DFT results

Q: What does DFT (PBE) give for Al2NP [R3m] (remark: doubtful: it includes the strain energy of another functional's geometry)?
A: The enthalpy of formation is -0.67 eV per atom.

Task: estimate the SCAN result for Mg3F2Br4 [I4/mmm] (remark: doubtful: it includes the strain energy of another functional's geometry).
Answer: enthalpy of formation -2.32 eV per atom

Task: estimate the PET-MAD-S 1.6 (machine-learned potential) result for CuPt [P-6m2].
Answer: enthalpy of formation -0.16 eV per atom

Q: What does PET-OMAD-S (machine-learned potential) give for MoZrTe8 [P422]?
A: The enthalpy of formation is -0.36 eV per atom.

Task: estimate the PET-OMat-S (machine-learned potential) result for Zr4PtPd3Ge4 [Pm].
Answer: enthalpy of formation -0.93 eV per atom

Q: What does SevenNet-0+D3(BJ) (machine-learned potential) give for Bi2Ca12PSb3O3 [Fmm2]?
A: The enthalpy of formation is -1.69 eV per atom.

Task: estimate the r2SCAN meta-GGA result for Ga9In2AlN12 [Cm] (remark: doubtful: it includes the strain energy of another functional's geometry).
Answer: enthalpy of formation -0.58 eV per atom

Task: estimate the DFT (PBEsol) result for MgZn2Te3 [Imm2].
Answer: enthalpy of formation -0.53 eV per atom

Task: estimate the DFT (PBE) result for BaSrCu4B4O12 [I422] (remark: not the ground state).
Answer: enthalpy of formation -1.91 eV per atom

Task: estimate the DFT-LDA result for IrWO4 [I41md] (remark: doubtful: it includes the strain energy of another functional's geometry).
Answer: enthalpy of formation -1.77 eV per atom

Task: estimate the PET-OMat-S (machine-learned potential) result for CuClBr [Cm] (remark: doubtful: it includes the strain energy of another functional's geometry).
Answer: enthalpy of formation -0.55 eV per atom

Q: What does MACE-MPA-0 (machine-learned potential) give for Nb2Ta3 [C2/m]?
A: The enthalpy of formation is -0.01 eV per atom.

Task: estimate the SevenNet-0 (machine-learned potential) result for NbTa5C6 [C2/m].
Answer: enthalpy of formation -0.62 eV per atom

Q: What does SCAN give for Ga2AlPAs2 [P3m1] (remark: doubtful: it includes the strain energy of another functional's geometry)?
A: The enthalpy of formation is -0.48 eV per atom.

Task: estimate the DFT (PBEsol) result for Ti2Hf2CN [Pm] (remark: doubtful: it includes the strain energy of another functional's geometry).
Answer: enthalpy of formation -1.11 eV per atom

Task: estimate the r2SCAN+rVV10 result for Mg2Ag3LiC4O12 [P1] (remark: doubtful: it includes the strain energy of another functional's geometry).
Answer: enthalpy of formation -1.65 eV per atom

Q: What does SevenNet-0+D3(BJ) (machine-learned potential) give for a 2D form of GaIn3Se4 [Cm] (1-layer slab)?
A: The enthalpy of formation is -0.45 eV per atom.

Q: What does MACE-MPA-0 (machine-learned potential) give for AgSnTeSe [R3m]?
A: The enthalpy of formation is -0.24 eV per atom.

Task: estimate the PET-OMat-S (machine-learned potential) result for cubic GaN.
Answer: enthalpy of formation -0.52 eV per atom
In the lab, GaN (P63mc) shows a formation enthalpy of -37.7 kcal/mol (standard heat of formation extracted from N2 equilibrium pressure curve, equilibrium N2 pressure).

Q: What does DFT (PBEsol) give for Pt2Mo-type VNi2 [Immm]?
A: The enthalpy of formation is -0.27 eV per atom.

Task: estimate the DFT-LDA result for GaSc3N4 [I4/mmm] (remark: doubtful: it includes the strain energy of another functional's geometry).
Answer: enthalpy of formation -1.82 eV per atom

Q: What does DFT (PBEsol) give for Pb8SeS3Te4 [R-3m]?
A: The enthalpy of formation is -0.45 eV per atom.

Task: estimate the PW91 result for Na3K3Sb2O8 [P2] (remark: doubtful: it includes the strain energy of another functional's geometry).
Answer: enthalpy of formation -1.58 eV per atom

Q: What does DFT (PBEsol) give for CaHfSi2 [Amm2] (remark: doubtful: it includes the strain energy of another functional's geometry)?
A: The enthalpy of formation is -0.59 eV per atom.

Task: estimate the r2SCAN meta-GGA result for In5P3Sb2 [Cm].
Answer: enthalpy of formation -0.28 eV per atom

Q: What does DFT (PBE) give for Ga3Al3P2As4 [Cm]?
A: The enthalpy of formation is -0.45 eV per atom.

Task: estimate the DFT-LDA result for Cd2MgPAs [P3m1] (remark: doubtful: it includes the strain energy of another functional's geometry).
Answer: enthalpy of formation -0.20 eV per atom

Task: estimate the DFT (PBE) result for Nb6SrBaO12 [R3m] (remark: doubtful: it includes the strain energy of another functional's geometry).
Answer: enthalpy of formation -2.13 eV per atom

Task: estimate the DFT (PBEsol) result for TaSiC2 [P63mc].
Answer: enthalpy of formation 0.12 eV per atom

Task: estimate the DFT (PBEsol) result for SnCsI2Br perovskite [P4/mmm].
Answer: enthalpy of formation -1.20 eV per atom

Task: estimate the vdW-DF2 result for SnNiAuIn [P3m1] (remark: doubtful: it includes the strain energy of another functional's geometry).
Answer: enthalpy of formation 0.06 eV per atom

Q: What does PET-OMat-S (machine-learned potential) give for a 2D form of Sn2GeSb6Te12?
A: The enthalpy of formation is -0.16 eV per atom.